Computed values

We ran PBEsol ΔSCF on r2SCAN+rVV10 geometries on a Cl atom (bonded to Si; accepting an H bond from O) of intact adsorbed SiMe2Cl2 on monoclinic HfO₂(1̄11) hydroxylated to 2.3 bridged and 2.3 terminal OH groups/nm² (coverage 0.76 per nm²) (remark: not checked against measurements; partly dissociated, with a bond stretched by over 18%; at best metastable, as a reacted form is lower) and found that its core-level Cl 2p3/2 binding-energy shift (relative to Cl bonded to Si in gaseous SiMe2Cl2) is -1.69 eV.
When an ordered alloy with Al substituting for 1 of 16 Ge atoms in germanium (Ge) in Fd3̄m, no. 227 (neutral Ge15Al cell of symmetry F-43m, in tension along [111], other stresses relaxed) is calculated with DFT (r2SCAN), the true tensile stress (at 15% tensile strain) is 14.1 GPa, the true tensile stress (at 17.5% tensile strain) is 14.8 GPa, the true tensile stress (at 18.6% tensile strain) is 15.0 GPa, the true tensile stress (at 20% tensile strain) is 14.8 GPa and the true tensile stress (at 22.5% tensile strain) is 14.0 GPa.
When an O atom (bonded to 3 In and 1 Zn; 3.40 Å from the defect) at interstitial H (charge -1; as a hydroxyl; nearest metals Zn at 2.4 Å, Zn at 2.5 Å, In at 2.7 Å, In at 2.8 Å and In at 3.0 Å) in amorphous In-Zn oxide (In:Zn = 2:1) is calculated with DFT (r2SCAN) (remark: not checked against measurements; a learned potential made the glass; metals trap two of the electrons, and in HSE06 such forms are almost never as stable as charge +1; includes a lasting rearrangement of the glass; without the cell's charged background, about 0.2 eV higher per unit of positive charge; with the core hole its sign may differ), the initial-state O 1s binding-energy shift (relative to its element's mean in the defect-free film) is -0.53 eV and the initial-state O 1s binding-energy shift (relative to the same atom without the defect) is 0.16 eV.
We ran HSE06 ΔSCF on r2SCAN+rVV10 geometries on a C atom (in C5H5Mg; bonded to H, 2 C and Mg; one of 2 alike) of reacted MgCp2 (split into C5H5Mg (on N and Si) and C5H5 (on Si)) on bare β-Si3N4(0001) (coverage 0.67 per nm²) (remark: not checked against measurements; the surface is metastable, as it has a lower form; other products may be lower) and found that its core-level C 1s binding-energy shift (relative to C bonded to H, 2 C and Mg in gaseous MgCp2) is 0.29 eV.
We ran HISS on F on O's site in amorphous InGaZnO4 (cooled at 270 K/ps) (at an O site originally bonded to Ga at 1.82 Å, In at 2.14 Å, In at 2.32 Å) (remark: a learned potential made the glass; not checked against measurements; one site in one model) and found that its Fermi level, counted upwards from the conduction band minimum, at which the ion takes two electrons and parts into a neutral O vacancy and a distant ion (charge +1) is 0.05 eV.
When a Pb-for-Ge substitution (PbGe) in zinc-blende GeSi (ordered model, neutral) is calculated with HSE06 (partly with r2SCAN force constants) + T-matrix (remark: not checked against measurements; the real, disordered material conducts heat much less well), the lowest resonant phonon-scattering frequency (sharp or broad, from the scattering phase shifts) is 1.9 THz.
We ran PBEsol + non-self-consistent spin-orbit coupling on rescaled r2SCAN geometries on a free-standing 0.52 nm thick (010) film of PdSi in Pnma (3 atomic layers, 300 K, current along [100]) (remark: not checked against measurements) and found that its ballistic conductance per width (Fermi level shifted by -0.2 eV) is 2.05 G₀/nm, its ballistic conductance per width (Fermi level shifted by -0.1 eV) is 2.23 G₀/nm, its ballistic conductance per width (Fermi level shifted by +0.1 eV) is 2.71 G₀/nm and its ballistic conductance per width (Fermi level shifted by +0.2 eV) is 3.31 G₀/nm.
We ran r2SCAN+rVV10 on the etch step *GaCl + Cl2(g) → *GaCl-Cl + Cl (on 1 N), where Cl is shared with Ga (Cl2 splitting its Cl-Cl bond; once the site has reacted with 1 Cl2) on clean GaN(101̄0) (0.99 nm² cell) and found that its zero-point correction to the adsorption energy before reaction is 0.02 eV.
When Ir dissolved in zirconium(IV) carbide (ZrC) in Fm3̄m, no. 225 (rich limits set by the pure elements or spontaneous vacancies, ignoring other compounds) is calculated with optB86b-vdW on r2SCAN geometries (remark: the same calculation in r2SCAN missed its lab check), the equilibrium activation energy of diffusion by C vacancies, from its most stable site (Zr-rich) is 2.43 eV and the equilibrium activation energy of diffusion by C vacancies, from its most stable site (C-rich) is 5.99 eV.
We ran HISS + one-dimensional multiphonon theory with HSE06 coupling on Zn on Si's site in 3C-SiC in F-43m (net spin 3 μB at charge +1 and 2 μB at charge 0) (remark: the carrier changes its orbital on the way; from an extrapolated curve; such values missed their lab check badly, and real capture can be far faster) and found that its direct multiphonon capture cross-section at 300 K (hole capture at charge 0) is 1.4e-14 cm².
We ran rev-vdW-DF2//r2SCAN+rVV10 on the reaction N(g) → N(surface) on bare Rh(111) following nitrogen adsorption, 8.0 × 10¹⁴ cm⁻² N added (0.75 nm² cell) (remark: r2SCAN+rVV10 missed its lab check; r2SCAN+rVV10's magnetism here may be an artefact) and found that its mean reaction energy (from zero up to this coverage) is -5.16 eV.
We ran rev-vdW-DF2 on the band of the C-C stretch of CH3 bonded to C (mixed with the rock of CH3 bonded to C; N-C stretch of CH3 bonded to N; the higher in wavenumber of 2 such; one mode per cell) at the reacting site after the step (O)2Hf(NEtMe)2* + H2O → (O)2Hf(NEtMe)(OH)* + HNEtMe (earlier: Hf(NEtMe)4 binds at O-H and loses NEtMe as HNEtMe, then the grafted group loses NEtMe as HNEtMe to another O-H) on amorphous SiO2 with 4.1 OH per nm² (1.5 nm² cell) (remark: one small patch, and a learned potential made the glass; the product may have lower forms) and found that its mean length of the stretching bonds is 1.529 Å.
When an O atom (bonded to 3 In; 2.67 Å from the defect) at an O vacancy with one H 2.1 Å away (charge -1; as H on metal; the missing O was bonded to 3 In and 1 Zn; the metals nearest to the vacant site are In at 1.6 Å, In at 1.8 Å, Zn at 2.4 Å, In at 2.8 Å and In at 3.5 Å) in amorphous In-Ga-Zn oxide (In:Ga:Zn = 10:1:1) is calculated with DFT (r2SCAN) (remark: not checked against measurements; a learned potential made the glass; it may ionize in a larger cell; metals trap two of the electrons, and in HSE06 such forms are almost never as stable as charge +1; without the cell's charged background, about 0.2 eV higher per unit of positive charge; with the core hole its sign may differ), the initial-state O 1s binding-energy shift (relative to its element's mean in the defect-free film) is 0.04 eV and the initial-state O 1s binding-energy shift (relative to the same atom without the defect) is 0.03 eV.
When an O atom (neighbours Zn at 1.99 Å (which has 4 O), Zn at 2.02 Å (3 O), In at 2.08 Å (4 O), Zn at 2.20 Å (4 O); 2.52 Å from the defect) at an O vacancy holding one H (charge +1; as H on metal; the missing O was bonded to 1 In and 3 Zn; nearest metals Zn at 1.7 Å, In at 1.9 Å, Zn at 2.2 Å, Zn at 2.7 Å and In at 3.3 Å) in non-crystalline In-Zn oxide of metal composition In:Zn = 1:2 is calculated with HSE06 on r2SCAN geometries (remark: such values missed their lab check; a learned potential made the glass), the quadrupole coupling C_Q of ¹⁷O is -2.20 MHz and the field-gradient asymmetry η is 0.68.
When the ledge along [0001] on the (101̄0)-oriented surface of cobalt metal (Co) in P6₃/mmc, no. 194 (unreconstructed, terrace ending in a close pair of planes, one layer high, from the vicinal (6-1-50) surface with terraces 13.5 Å wide, second lowest-energy edge termination in PBEsol, whose least coordinated atom is Co with 5 neighbours, for the Co atom with 11 neighbours within 2.92 Å) is calculated with DFT (PBEsol), the outward displacement from the bulk site (normal to the vicinal surface) is 0.06 Å, the mean change in its bond lengths from the bulk is 0.1 %, the centre of its occupied d states (relative to the Fermi level) is -2.19 eV and the atomic magnetic moment is 1.65 μB.
When the reaction Si3H8* → SiH3SiHSiH3* + H* on Si-terminated MnP-type RhSi(011) (axes b < a < c) precovered with 8.8 Cl per nm² (1.58 nm² cell) is calculated with rev-vdW-DF2 (remark: this method missed its lab check on clean surfaces' barriers; the barrier may be far too high, as the path may not begin at the reactant's lowest pose; the layer rearranges into a higher form than its reference, and a lower one may exist; the barrier may be too low, as DFT didn't follow the whole path; the clean surface was searched harder than the layer), the energy of the transition state less that on the clean surface, both relative to the gas is 0.14 eV.
We ran hybrid DFT (HSE06) on a pair made of a Ta-for-Hf substitution and a La-for-Hf substitution (TaHf–LaHf) in hafnium zirconate (HfZrO₄) in Pc, no. 7 (polar orthorhombic phase, Hf and Zr in alternate (001) planes, charge +1, spin 1/2, about C1 symmetry, nucleus: Zr with 7 O at 2.01 to 2.33 Å, 2.1 Å from the atom with the most spin) (remark: a lower, rearranged state exists) and found that its quadrupole coupling eQVzz/h of ⁹¹Zr is -19.5 MHz, its field-gradient asymmetry η is 0.40, its net spin on the atom (in its Voronoi cell) is -0.013 electrons, its net s spin on the atom (in its PAW sphere) is -0.003 electrons and its net d spin on the atom (in its PAW sphere) is -0.010 electrons.
We ran TASK on r2SCAN geometries on GaAlAs₂:Cd (P-4m2, [Cd] = 6.8×10²⁰ cm⁻³, 6.25% of Ga sites) (ordered alloy, periodic array of neutral dopants, at the undoped r2SCAN lattice, no spin-orbit coupling) (remark: not checked against measurements) and found that its Fermi level below the valence band edge is 0.182 eV and its Fermi level below the conduction band edge is 2.125 eV.
When the band of the antisymmetric deformation of CH3 bonded to Pt (6 modes per cell) at the reacting site after the step Pt(MeCp)Me3 → C9H15Pt* + H* (Pt(MeCp)Me3 dissociates at a C-H bond of the ring's methyl) on bare Ir(111) (1.0 nm² cell) is calculated with DFT (PBEsol) (remark: not checked against measurements; the product may have lower forms), the infrared intensity (per cell, field normal to the surface) is 6.9 km/mol.
When (CH3)3CNH2 adsorbed on Ru(0001) precovered with 1.9 chd per nm² (1.59 nm² cell, chd: 1,3-cyclohexadiene) is calculated with optB88-vdW//rev-vdW-DF2 (remark: the same calculation in rev-vdW-DF2 missed its lab check on clean surfaces; the clean surface's cell may differ in width), the change in adsorption energy from the clean surface (positive if weaker) is 0.23 eV.
We ran PBEsol on HSE06 geometries on a pair made of a Zr-for-Al substitution and an O-for-N substitution (ZrAl–ON) in wurtzite aluminium nitride in P6₃mc, no. 186 (charge 0, spin 1, about Cs symmetry, nucleus: Al with 4 N at 1.85 to 1.90 Å, 3.33 Å from the atom with the most spin) (remark: the ground state is unsure; the isotropic part lacks core polarization) and found that its isotropic ²⁷Al hyperfine coupling a is 6.58 MHz and its axial ²⁷Al hyperfine coupling b (A∥ = a + 2b) is 0.37 MHz.
We ran hybrid DFT (HSE06) on a Ga atom (bonded to 4 N at 1.83 to 1.94 Å; 1.8 Å from the defect's centre; 1.6 Å into the GaN from the interface at the N face (000-1) of GaN) at an N dangling bond (backed by three Ga) (charge -1; 1.0 Å into the GaN from the interface at the N face (000-1) of GaN) in a stack of SiO₂ on the polar planes of GaN (remark: one small model of the interface) and found that its intrinsic-atomic-orbital (IAO) charge of Ga (ground state) is 0.84 e.
We ran RPBE on r2SCAN geometries on a Pd-for-Hf substitution (PdHf) in hafnium(III) nitride (HfN) in Fm3̄m, no. 225 (remark: not checked against measurements) and found that its solution energy (against bulk Pd and bulk Hf) is 3.39 eV.
When the uncharged aqueous species [WO(C₂H₃O₂)(OH)₂(H₂O)₂] (distorted octahedral, doublet, ligand bound by 1 carboxyl O; ligand, in any protonation state: acetate) is calculated with ωB97M-V/SMD//B3LYP-D4 with no outer waters, the Wiberg bond order from W to the ligand's carboxyl O is 0.46, the Wiberg bond order from W to oxo is 1.79, the lowest Wiberg bond order from W to hydroxide is 0.75, the highest Wiberg bond order from W to hydroxide is 0.78, the lowest Wiberg bond order from W to water is 0.19 and the highest Wiberg bond order from W to water is 0.36.